Computed values

CuPt-ordered In0.5Ga0.5Sb (+2% [0001] uniaxial strain) was studied in PBE+D3(BJ), where its E_strained − E_unstrained equals 2.895 meV/atom and its uniaxial normal stress (compression negative) equals 1.492 GPa.